DFT results

With AM05, we obtain for C incorporated on the N sublattice (CN) (next to 4 Ta and 2 W) in TaWN2 [#26] (25% C) an electronic density of states near the Fermi level (within about 0.4 eV) of 0.244 states/eV per atom.
With DFT (PBEsol), we obtain for Ti4InAlC2 [#187] an electronic density of states near the Fermi level (within about 0.4 eV) of 0.375 states/eV per atom.
Calculations on Sb substituting for Sn (site 6 of 6) in Sn3Ge5 [Pm] (8.33% Sb) with r2SCAN meta-GGA yield an electronic density of states near the Fermi level (within about 0.4 eV) of 0.156 states/eV per atom.
With r2SCAN meta-GGA, we obtain for a neutral Se vacancy (VSe) in 2H-TaSe2 (24-atom cell) (remark: doubtful) an electronic density of states near the Fermi level (within about 0.4 eV) of 0.442 states/eV per atom.
Calculations on Ti incorporated on the Ta sublattice (TiTa) (site 1 of 3) in TaNbC2 [#156] (1 in 12) with DFT (PBEsol) yield an electronic density of states near the Fermi level (within about 0.4 eV) of 0.326 states/eV per atom.
With DFT (PBEsol), we obtain for NbAl5 [#15] an electronic density of states near the Fermi level (within about 0.4 eV) of 0.292 states/eV per atom.
Calculations on Zn incorporated on the Au sublattice (ZnAu) in CaAu2Cd [#225] (1 in 16) with DFT (PBEsol) yield an electronic density of states near the Fermi level (within about 0.4 eV) of 0.372 states/eV per atom.
Calculations on V substituting for Hf in HfTe2 [P-3m1] (1 in 9) with PBE+D3(BJ) (remark: doubtful) yield an electronic density of states near the Fermi level (within about 0.4 eV) of 0.346 states/eV per atom, a total magnetization of the cell of 1.702 μ_B and a highest spin moment of any atom of 1.632 μ_B.
With PW91, we obtain for SrZn5 [#191] an electronic density of states near the Fermi level (within about 0.4 eV) of 0.373 states/eV per atom.
With r2SCAN meta-GGA, we obtain for Zr incorporated on the Ta sublattice (ZrTa) (site 1 of 3) in Ta3NbN4 [#6] (16.7% Zr) an electronic density of states near the Fermi level (within about 0.4 eV) of 0.257 states/eV per atom.
With DFT (PBEsol), we obtain for Mn substituting for Nb in NbCoCu [Imma] (12.5% Mn) an electronic density of states near the Fermi level (within about 0.4 eV) of 1.165 states/eV per atom, an electron spin polarization in an energy window around EF of -4.96 %, a total magnetization of the cell of 6.737 μ_B and a highest spin moment of any atom of 3.125 μ_B.
With DFT (PBE), we obtain for Ag2CuSn [#11] (under -1.2% of biaxial strain in the (001) plane (on the ordered crystal's own axes)) an electronic density of states near the Fermi level (within about 0.4 eV) of 0.261 states/eV per atom.